Formula	Space group	Method	Remark	Result
In2P2Sr(20-21) surface	P63/mmc	r2SCAN+rVV10	may be polar	surface formation energy 0.94 J/m^2
Bi6Br8Cu2O8Th	I4/mmm	HSE06+D3	-	enthalpy of formation -1.38 eV per atom
Co2N2Zn	C2/m	r2SCAN meta-GGA	-	theoretical density 6.04 g/cm³; decomposition energy (negative if stable) 313 meV atom⁻¹; cohesive energy (E_coh) 3.83 eV per atom; density of states at the Fermi energy 0.42 per eV per atom
S7Sc37Si30	Amm2	r2SCAN meta-GGA	-	dominant facet family's share of the equilibrium crystal shape (ECS) area 66 %; elongation of the Wulff polyhedron 1.14